(100) surface of HfF4, ligand transfer F* + TiCl4 → Cl* + TiFCl3, which hands Cl to a top Hf atom (originally bonded to 6 F; already with 1 Cl in place of as many F), in-plane supercell area: 1.52 nm2 by RPBE//r²SCAN+rVV10 (remark: not checked against measurements) -> lowest bound-state energy found, referenced to the separated reactants 1.29 eV, energy of the separated products relative to the most strongly bound state found -0.88 eV
(01-12) GaF3 at the fivefold site, ligand transfer F* + SOCl2 → Cl* + SOFCl, which hands Cl to a top Ga atom (originally bonded to 5 F), in-plane supercell area: 2.01 nm2 by ωB97M-V//r²SCAN+rVV10 (remark: not checked against measurements) -> lowest bound-state energy found, referenced to the separated reactants -1.78 eV
β-ZrF4(100) slab, ligand transfer F* + Hhfac → hfac* + HF, which hands hfac to a top Zr atom (originally bonded to 6 F), in-plane supercell area: 1.54 nm2 by ωB97M-V//r²SCAN+rVV10 (remark: not checked against measurements) -> lowest bound-state energy found, referenced to the separated reactants -1.49 eV, energy of the separated products relative to the most strongly bound state found 0.82 eV
fluorinated (10-10)-oriented wurtzite ZnO, fluorine areal density 11.9×10¹⁴ cm⁻², ligand transfer F* + In(CH3)3 → CH3* + InF(CH3)2, which hands CH3 to a top Zn atom (originally bonded to 4 F and 1 O), in-plane supercell area: 1.34 nm2 by r²SCAN+rVV10 (remark: not checked against measurements; the surface is metastable, as it has a lower form) -> lowest bound-state energy found, referenced to the separated reactants -2.10 eV, energy of the separated products relative to the most strongly bound state found 2.36 eV
α-AlF3(11-20) slab, ligand transfer F* + SiCl2(CH3)2 → Cl* + SiFCl(CH3)2, which hands Cl to a top Al atom (originally bonded to 5 F), in-plane supercell area: 1.39 nm2 by rev-vdW-DF2//r²SCAN+rVV10 (remark: not checked against measurements) -> lowest bound-state energy found, referenced to the separated reactants -1.28 eV, energy of the separated products relative to the most strongly bound state found 1.14 eV
fluorinated monoclinic HfO2(-111) surface at a F coverage of 18.3 nm⁻², ligand transfer F* + TiCl4 → Cl* + TiFCl3, which hands Cl to a top Hf atom (originally bonded to 5 F and 3 O), in-plane supercell area: 1.31 nm2 by HSE06-D3(BJ)//r²SCAN+rVV10 (remark: not checked against measurements; the starting site has a lower form; the surface is metastable, as it has a lower form) -> lowest bound-state energy found, referenced to the separated reactants -1.36 eV
(110) surface of ZnF2, ligand transfer F* + SiBr4 → Br* + SiFBr3, which hands Br to a top Zn atom (originally bonded to 5 F), in-plane supercell area: 1.65 nm2 by rev-vdW-DF2//r²SCAN+rVV10 (remark: not checked against measurements) -> lowest bound-state energy found, referenced to the separated reactants -1.57 eV, energy of the separated products relative to the most strongly bound state found 0.65 eV